Relaxed structures from a DFT study of a Ga dangling bond (backed by three N) near the interface of SiO2 on the polar faces of Al0.25Ga0.75N

They can include metastable forms and reference structures, such as a clean host or a free molecule. Learned potentials proposed many of the starting structures, and made any amorphous part.

A reaction's end (Al20ClGa59H7N75O74Si33), relaxed in HSE06:
269
Lattice="11.4786 0 0 -0.4415 11.4701 0 0.8757 -0.6175 24.9292" pbc="T T T"
N 8.448 7.187 0.507
N 2.256 8.843 0.451
N 4.571 11.062 0.59
N 9.353 4.163 0.685
N 6.195 4.896 0.747
N 3.251 5.719 0.714
N 0.114 6.449 0.699
N 5.38 7.933 0.687
N 0.985 3.396 0.848
N 10.706 9.564 0.844
N 7.728 10.321 0.85
N 1.827 0.415 0.873
N 10.32 1.143 0.938
N 7.171 1.907 0.873
N 4.082 2.698 0.962
Ga 10.248 7.714 1.233
Ga 4.048 9.298 1.215
Ga 6.738 0.088 1.349
Ga 3.692 0.849 1.312
Ga 11.106 4.701 1.332
Ga 7.981 5.411 1.254
Ga 1.875 7.032 1.258
Ga 7.168 8.514 1.312
Al 1.002 10.066 1.279
Ga 8.957 2.4 1.404
Ga 2.737 3.978 1.424
Al 4.972 6.175 1.374
Al 9.436 10.858 1.426
Al 0.542 1.66 1.459
Ga 5.856 3.174 1.502
N 7.976 5.448 3.239
N 1.918 7.009 3.242
N 10.218 7.717 3.207
N 4.052 9.225 3.212
N 1.045 9.981 3.195
N 6.71 0.091 3.297
N 3.669 0.854 3.284
N 0.573 1.648 3.319
N 8.911 2.411 3.344
N 11.113 4.69 3.277
N 4.951 6.217 3.273
N 7.1 8.482 3.253
N 9.385 10.795 3.3
N 5.848 3.207 3.412
N 2.751 3.998 3.356
Ga 10.723 9.498 3.846
Ga 1.893 0.327 3.866
Ga 10.264 1.129 3.904
Ga 4.062 2.654 3.943
Ga 0.975 3.441 3.941
Ga 9.335 4.213 3.918
Al 6.261 4.975 3.918
Al 3.206 5.747 3.902
Ga 0.111 6.479 3.862
Ga 8.454 7.22 3.881
Al 5.363 7.986 3.86
Al 2.328 8.754 3.865
Ga 7.595 10.273 3.894
Ga 4.511 11.017 3.913
Ga 7.148 1.875 3.96
N 1.871 0.333 5.812
N 10.249 1.12 5.835
N 6.259 4.966 5.813
N 3.173 5.747 5.801
N 0.128 6.444 5.831
N 8.453 7.239 5.83
N 5.348 8.019 5.77
N 2.343 8.727 5.781
N 10.703 9.504 5.794
N 7.543 10.303 5.845
N 7.122 1.837 5.893
N 4.046 2.641 5.884
N 0.934 3.444 5.872
N 9.379 4.217 5.864
N 4.522 10.999 5.88
Ga 0.546 1.619 6.443
Ga 8.912 2.401 6.435
Al 11.122 4.695 6.446
Al 1.87 6.977 6.404
Ga 10.237 7.721 6.427
Al 4.068 9.239 6.443
Ga 0.998 10.011 6.416
Ga 9.348 10.789 6.389
Al 6.692 0.083 6.46
Ga 3.628 0.835 6.474
Ga 5.826 3.182 6.485
Ga 2.72 3.956 6.457
Ga 8.011 5.46 6.504
Ga 4.944 6.24 6.497
Ga 7.107 8.501 6.474
N 11.119 4.666 8.333
N 1.873 6.953 8.293
N 9.329 10.788 8.312
N 6.676 0.102 8.352
N 3.585 0.866 8.443
N 0.567 1.568 8.386
N 8.898 2.393 8.353
N 5.787 3.216 8.443
N 2.749 3.909 8.395
N 10.204 7.731 8.372
N 7.068 8.469 8.441
N 4.093 9.203 8.357
N 0.991 10.053 8.369
N 7.96 5.437 8.459
N 4.993 6.233 8.483
Ga 10.222 1.104 8.927
Ga 0.095 6.461 8.931
Ga 10.662 9.54 8.918
Al 1.843 0.321 8.982
Ga 7.135 1.899 9.007
Al 4.046 2.664 8.95
Ga 0.967 3.382 9.01
Ga 9.345 4.167 9.002
Ga 3.2 5.692 9.045
Ga 2.297 8.725 8.963
Ga 7.569 10.279 8.963
Ga 4.491 11.003 8.992
Al 6.246 4.942 9.13
Ga 8.439 7.224 9.077
Al 5.355 7.991 9.134
N 10.212 1.122 10.833
N 4.02 2.653 10.814
N 10.626 9.581 10.847
N 1.83 0.295 10.931
N 7.193 1.899 10.946
N 9.356 4.109 10.916
N 0.124 6.489 10.857
N 2.26 8.672 10.899
N 7.579 10.293 10.879
N 0.927 3.301 10.958
N 3.164 5.695 10.995
N 4.449 10.981 10.981
N 6.256 4.919 11.088
N 8.481 7.23 11.062
N 5.301 8.055 11.108
Ga 3.623 0.878 11.279
Ga 6.688 0.116 11.506
Al 0.464 1.529 11.492
Al 8.95 2.369 11.529
Ga 11.122 4.666 11.486
Al 1.843 6.919 11.458
Ga 10.291 7.774 11.477
Ga 0.935 9.943 11.498
Ga 9.309 10.846 11.455
Ga 5.777 3.07 11.603
Ga 2.695 3.869 11.628
Ga 8.087 5.386 11.685
Ga 7.145 8.552 11.673
Al 3.892 9.281 11.693
Ga 4.925 6.21 11.784
O 11.686 0.982 13.117
O 5.285 2.202 13.157
O 9.3 2.195 13.221
H 2.705 3.792 13.164
O 11.221 5.17 13.219
O 6.855 -0.115 13.266
O 1.91 6.735 13.28
O 3.06 9.478 13.25
O 8.567 5.254 13.426
Cl 11.324 8.751 13.43
O 7.556 8.94 13.422
O 5.004 6.194 13.631
H 1.146 7.115 13.748
O 9.04 11.107 13.654
H 2.234 5.968 13.815
Si 10.286 1.127 13.906
Si 7.488 10.437 14.002
Si 9.968 5.228 14.207
Si 5.356 2.421 14.745
Si 3.216 9.315 14.863
O 6.452 3.606 14.986
Si 4.358 6.385 15.09
O 10.063 6.579 15.148
O 3.84 2.785 15.218
O 3.077 5.309 15.168
O 3.688 7.833 15.229
O 4.346 10.39 15.169
O 10.197 4.033 15.263
O 10.692 1.503 15.428
O 7.007 10.539 15.546
O 5.852 1.206 15.683
O 1.241 3.315 15.658
Si 2.775 3.825 15.819
O 1.9 9.535 15.818
Si 5.968 -0.372 15.974
Si 11.156 2.974 15.983
O 7.898 5.552 16.104
Si 7.269 4.045 16.297
O 5.301 6.3 16.419
Si 9.047 6.695 16.389
O 8.703 8.282 16.615
O 10.951 9.712 16.743
O 8.314 2.938 16.835
Si 1.023 9.434 17.186
O 3.075 3.973 17.372
O 6.184 4.149 17.504
Si 9.512 9.422 17.456
O 5.223 10.712 17.5
O 10.804 3.032 17.573
O 9.651 6.247 17.825
O 8.61 10.741 17.771
Si 5.783 5.673 17.856
O 1.114 7.987 17.968
Si 9.277 2.942 18.148
O 1.526 10.581 18.236
O 7.096 6.274 18.641
Si 3.228 4.692 18.787
O 4.524 5.668 18.854
O 9.931 8.922 18.941
Si 5.541 -0.356 19.049
O 9.121 1.593 18.998
O 1.936 5.625 19.017
Si 8.629 5.787 19.003
Si 8.586 0.083 19.123
O 8.828 4.179 19.108
O 4.573 0.94 19.188
Si 1.476 7.139 19.325
O 7.024 0.109 19.439
Si 1.775 -0.326 19.753
O 3.439 3.467 19.795
O 2.146 1.234 19.935
O 4.59 9.789 19.861
O 2.712 7.907 20.016
Si 3.625 1.901 20.098
O 11.296 10.877 20.198
Si 10.065 9.85 20.267
O 9.07 6.494 20.375
O 11.715 6.922 20.368
O 8.778 10.793 20.406
Si 3.371 9.184 20.75
O 2.265 10.359 20.81
Si 10.325 7.149 21.151
O 10.198 8.739 21.41
O 4.314 1.948 21.551
O 5.745 -0.224 22.122
O 3.656 8.713 22.285
Si 5.207 1.187 22.633
O 10.17 6.492 22.661
O 5.336 4.221 23.221
O 1.564 7.311 23.234
O 6.146 8.643 23.168
O 11.466 4.258 23.296
O 2.733 4.715 23.336
O 10.154 1.925 23.386
O 6.399 1.959 23.415
O 8.755 4.122 23.381
O 7.392 6.27 23.401
O 1.504 0.881 23.513
O 4.659 6.624 23.544
Ga 5.978 10.375 23.538
O 8.16 -0.554 23.589
O 8.716 8.342 23.56
Si 2.681 8.395 23.56
Ga 6.992 3.737 23.731
Ga 1.165 5.575 23.675
Si 8.946 6.761 23.698
O 1.963 9.868 23.681
O 10.293 10.364 23.661
O 4.08 0.666 23.756
Si 10.176 3.469 23.798
Si 4.18 5.09 23.841
Si 6.133 7.24 23.84
Ga 11.237 0.608 23.888
Si 2.671 -0.052 24.045
Si 8.819 9.863 24.014
H 8.004 1.262 24.779
H 1.888 2.757 24.754
H 11.529 9.046 24.754
H 5.059 2.121 24.881

A reaction's end (Al20ClGa59H5N75O73Si33), relaxed in HSE06:
266
Lattice="11.4786 0 0 -0.4415 11.4701 0 0.8757 -0.6175 24.9292" pbc="T T T"
N 8.471 7.176 0.489
N 2.277 8.835 0.45
N 4.596 11.056 0.593
N 9.375 4.155 0.687
N 6.215 4.889 0.749
N 3.27 5.712 0.719
N 0.136 6.441 0.705
N 5.4 7.925 0.688
N 10.729 9.558 0.844
N 7.755 10.313 0.847
N 1.852 0.408 0.874
N 10.343 1.133 0.935
N 7.194 1.9 0.875
N 1.007 3.389 0.851
N 4.105 2.692 0.962
Ga 8.002 5.406 1.249
Ga 10.268 7.708 1.229
Ga 4.07 9.292 1.216
Ga 6.765 0.079 1.349
Ga 3.717 0.843 1.313
Ga 11.127 4.694 1.336
Ga 1.896 7.027 1.263
Ga 7.193 8.505 1.305
Al 1.025 10.059 1.28
Ga 8.981 2.391 1.404
Ga 2.759 3.971 1.425
Al 4.993 6.168 1.375
Al 9.459 10.851 1.429
Al 0.565 1.651 1.458
Ga 5.88 3.168 1.505
N 7.998 5.447 3.238
N 1.941 7.009 3.248
N 10.241 7.716 3.207
N 4.076 9.223 3.215
N 1.07 9.979 3.196
N 6.739 0.086 3.299
N 3.694 0.853 3.286
N 0.596 1.643 3.32
N 8.938 2.404 3.345
N 11.136 4.686 3.281
N 4.974 6.215 3.274
N 7.125 8.479 3.252
N 9.41 10.791 3.303
N 5.873 3.205 3.416
N 2.775 3.996 3.357
Ga 10.749 9.497 3.849
Ga 1.918 0.324 3.868
Ga 10.29 1.123 3.911
Ga 4.085 2.655 3.946
Ga 1.001 3.436 3.94
Ga 9.356 4.208 3.914
Al 6.282 4.975 3.921
Al 3.23 5.746 3.901
Ga 0.133 6.478 3.862
Ga 8.478 7.218 3.883
Al 5.388 7.983 3.862
Al 2.353 8.755 3.869
Ga 7.623 10.27 3.9
Ga 4.538 11.017 3.912
Ga 7.173 1.871 3.961
N 1.899 0.334 5.814
N 10.278 1.114 5.845
N 6.278 4.972 5.819
N 3.197 5.752 5.8
N 0.149 6.447 5.835
N 8.48 7.241 5.836
N 5.374 8.018 5.774
N 2.369 8.736 5.79
N 10.734 9.507 5.799
N 7.147 1.839 5.894
N 4.069 2.65 5.887
N 0.963 3.441 5.87
N 9.397 4.213 5.86
N 7.577 10.303 5.856
N 4.554 11.006 5.878
Ga 0.576 1.619 6.45
Ga 8.938 2.395 6.437
Al 11.143 4.688 6.43
Al 1.897 6.982 6.398
Ga 10.262 7.732 6.432
Al 4.101 9.248 6.441
Ga 1.022 10.02 6.431
Ga 9.384 10.783 6.411
Al 6.723 0.085 6.465
Ga 3.657 0.841 6.471
Ga 5.852 3.184 6.486
Ga 2.744 3.967 6.464
Ga 8.033 5.459 6.502
Ga 4.96 6.243 6.513
Ga 7.132 8.502 6.479
N 11.138 4.651 8.308
N 1.898 6.966 8.285
N 9.377 10.775 8.343
N 6.715 0.105 8.356
N 3.62 0.885 8.432
N 0.603 1.569 8.394
N 8.928 2.382 8.355
N 5.815 3.221 8.442
N 2.77 3.938 8.406
N 10.23 7.75 8.384
N 7.093 8.47 8.449
N 4.136 9.223 8.35
N 1.02 10.072 8.396
N 7.979 5.437 8.458
N 4.996 6.24 8.513
Ga 10.26 1.102 8.941
Al 4.066 2.682 8.948
Ga 0.116 6.445 8.876
Ga 2.345 8.739 8.931
Al 1.898 0.347 9.007
Ga 7.161 1.903 9.01
Ga 0.993 3.384 9.01
Ga 9.367 4.161 8.988
Ga 10.71 9.542 8.98
Ga 7.604 10.28 8.974
Ga 4.521 11.031 8.995
Al 6.26 4.945 9.134
Ga 3.195 5.717 9.095
Ga 8.462 7.223 9.07
Al 5.379 8.002 9.146
N 10.255 1.11 10.846
N 4.03 2.709 10.797
N 0.124 6.446 10.778
N 9.375 4.095 10.898
N 2.337 8.703 10.854
N 7.632 10.287 10.888
N 1.907 0.335 10.961
N 7.216 1.906 10.956
N 0.95 3.298 10.952
N 10.707 9.565 10.977
N 4.497 11.024 10.971
N 6.258 4.925 11.091
N 3.101 5.767 11.093
N 8.508 7.221 11.056
N 5.33 8.072 11.129
Ga 3.711 0.947 11.39
Al 1.753 7.026 11.449
Ga 10.329 7.719 11.44
Ga 6.737 0.114 11.508
Al 0.506 1.534 11.511
Al 8.979 2.361 11.526
Ga 11.141 4.646 11.461
Ga 1.06 9.982 11.492
Ga 9.355 10.84 11.5
Ga 5.779 3.069 11.593
Ga 2.69 3.896 11.668
Ga 8.101 5.37 11.666
Ga 7.181 8.546 11.677
Al 3.939 9.337 11.672
Ga 4.917 6.221 11.805
O 11.714 0.99 13.139
O 5.161 2.05 13.071
O 9.302 2.157 13.218
H 2.721 3.716 13.188
O 11.296 5.157 13.187
O 3.032 9.691 13.192
O 6.907 -0.157 13.264
Cl 0.507 8.068 13.251
O 8.629 5.202 13.382
O 7.627 8.905 13.423
O 5.018 6.086 13.63
O 9.098 11.067 13.64
Si 10.303 1.112 13.912
Si 7.542 10.4 14.004
Si 10.031 5.213 14.167
Si 5.276 2.271 14.679
O 3.33 7.655 14.824
Si 3.175 9.247 14.771
O 6.422 3.428 14.869
Si 4.216 6.32 15.007
O 10.045 6.57 15.097
O 3.791 2.655 15.204
O 10.216 4.018 15.228
O 3.086 5.167 15.225
O 4.562 9.932 15.158
O 10.643 1.47 15.447
O 5.705 0.995 15.557
O 7.081 10.52 15.552
O 1.213 3.21 15.673
Si 2.75 3.711 15.836
O 1.969 9.586 15.822
Si 5.54 10.928 15.936
Si 11.124 2.944 15.99
O 7.809 5.559 15.96
Si 7.189 4.043 16.154
Si 8.988 6.671 16.302
O 5.155 6.484 16.355
O 8.702 8.268 16.565
O 10.974 9.678 16.684
O 8.227 2.977 16.782
Si 1.042 9.421 17.158
O 6.035 4.217 17.28
O 3.011 3.802 17.407
Si 9.531 9.398 17.401
O 5.175 10.659 17.47
O 10.717 3.038 17.564
Si 5.68 5.731 17.72
O 9.555 6.181 17.739
O 8.639 10.724 17.724
O 1.138 7.966 17.924
Si 9.178 2.952 18.104
O 1.512 10.563 18.229
O 7.01 6.271 18.532
Si 3.189 4.631 18.759
O 4.456 5.646 18.757
O 9.019 1.588 18.93
Si 8.53 5.776 18.933
O 9.954 8.91 18.89
Si 5.513 -0.405 19.02
O 1.897 5.575 18.979
Si 8.568 0.053 19.065
O 8.704 4.168 19.08
O 4.574 0.912 19.176
Si 1.452 7.097 19.283
O 7.009 0.019 19.391
Si 1.77 -0.347 19.748
O 3.453 3.457 19.823
O 4.555 9.747 19.838
O 2.155 1.209 19.938
O 2.674 7.855 20.015
Si 3.634 1.881 20.093
Si 10.059 9.836 20.224
O 11.289 10.865 20.193
O 9 6.503 20.289
O 11.66 6.893 20.296
O 8.778 10.788 20.352
Si 3.344 9.137 20.733
O 2.245 10.318 20.803
Si 10.268 7.125 21.078
O 10.156 8.714 21.36
O 4.334 1.92 21.543
O 5.769 -0.243 22.117
O 3.654 8.678 22.267
Si 5.231 1.169 22.626
O 10.125 6.461 22.585
O 5.347 4.202 23.229
O 1.563 7.307 23.245
O 6.152 8.633 23.171
O 11.472 4.27 23.297
O 2.748 4.704 23.344
O 6.422 1.944 23.407
O 10.184 1.92 23.386
O 8.768 4.108 23.387
O 7.397 6.259 23.397
O 1.529 0.874 23.516
O 4.672 6.612 23.547
Ga 6.002 10.367 23.538
O 8.185 -0.565 23.587
O 8.733 8.331 23.557
Si 2.693 8.382 23.557
O 10.318 10.352 23.648
Ga 7.007 3.722 23.731
Ga 1.184 5.569 23.679
Si 8.954 6.747 23.674
O 1.99 9.861 23.68
O 4.108 0.654 23.756
Si 10.194 3.463 23.8
Si 4.196 5.078 23.846
Si 6.144 7.231 23.841
Ga 11.261 0.595 23.883
Si 2.698 -0.059 24.046
Si 8.846 9.852 24.008
H 8.026 1.255 24.781
H 1.91 2.751 24.757
H 11.551 9.041 24.755
H 5.081 2.114 24.88
